rSCAN run on bismuth ferrite (BiFeO3) (R3c, #161), +1.5% biaxial strain parallel to (0001) (remark: not the ground state) finished: computed bandgap energy = 0.00 eV